Computed values

compound, case, theory, remark, ¹⁷O quadrupole coupling constant [MHz], quadrupolar asymmetry parameter η_Q
monoclinic hafnium(IV) oxide, "(Y(Hf)–Nb(Hf)) defect complex, charge -1, spin 1/2, about C1 symmetry, nucleus: O with 3 Hf at 2.10 to 2.28 Å and 1 Nb at 2.22 Å, 2.22 Å from the atom with the most spin", HSE06, "the sign means little, as η is near 1", 1.11, 0.93